[r2SCAN] Sc3CrC4 [P63/mmc]: total magnetic moment per atom = 0.0 Bohr magnetons per atom
[r2SCAN] Sr2La2O5 [P2_1/m]: total magnetic moment per atom = 0.0 Bohr magnetons per atom
[r2SCAN] BaYCuO3 [P2_1/m]: total magnetic moment per atom = 0.0 Bohr magnetons per atom
[r2SCAN] Pb2FeRuO6 [C2/m]: total magnetic moment per atom = 0.0 Bohr magnetons per atom
[r2SCAN] Mo5B3 [I4/mcm]: total magnetic moment per atom = 0.0 Bohr magnetons per atom
[r2SCAN] CuCr3S5 [Pna2_1] (remark: the magnetic order is undecided): total magnetic moment per atom = 0.7 Bohr magnetons per atom
[r2SCAN+rVV10] La2HfO4 [P3m1] (remark: the magnetic order is undecided): total magnetic moment per atom = 0.1 Bohr magnetons per atom
[r2SCAN] Ru6Si [P63/m]: total magnetic moment per atom = 0.0 Bohr magnetons per atom
[r2SCAN] In2WN2 [P6_3/mmc]: total magnetic moment per atom = 0.0 Bohr magnetons per atom
[r2SCAN+rVV10] Ga2Se2S [Cc]: total magnetic moment per atom = 0.0 Bohr magnetons per atom
[r2SCAN] Sr2NiGa5Si [Cmcm]: total magnetic moment per atom = 0.0 Bohr magnetons per atom
[r2SCAN+rVV10] SrB2O3(OH)2 [Cm]: total magnetic moment per atom = 0.0 Bohr magnetons per atom